Simulation summary

[HSE06 on r²SCAN geometries] low-density non-crystalline InGaZnO4 (mass density 5.24 g/cm³), O atom (bonded to 1 In and 2 Ga; 2.93 Å from the defect) at an O vacancy holding one H (charge +1; as H on metal; the missing O was bonded to 2 In and 1 Ga; nearest metals Ga at 1.8 Å, In at 2.3 Å, In at 2.4 Å, Ga at 3.3 Å and In at 3.4 Å) (remark: such values missed their lab check; a learned potential made the glass): ¹⁷O C_Q = 4.76 MHz
[RPBE ΔSCF on r²SCAN+rVV10 geometries] clean RuAl(110), surface Al atom (bonded to 6 Ru and 4 Al, and to Cl of the adsorbate; level with the adsorbate-free surface's top heavy atom) beside reacted SiH3Cl (split into SiH (on Ru), 2 × H (on Ru) and Cl (on Al and Ru)), adsorption density 1.00 nm⁻² (remark: its lab check passed, but had no case like this; other products may be lower): Al 2p3/2 relative binding energy (substrate line set to zero) = 0.97 eV
[DD-RSH-CAM] low quartz (silica), point defect Pt_i (remark: a lower state may be missing; a further charge may be stable; the carriers may be the host's own; a charge may not be stable; this method missed its lab check): highest stable charge q = 3 e
[ωB97M-V//ωB97X-D3(BJ)] the gas-phase dissociative ionization e⁻ + Si(NMe2)2(OiPr) → Si(NMe2)2 + OiPr⁺ (rearranged) + 2 e⁻ (remark: not checked against measurements): thermochemical onset at 0 K = 8.41 eV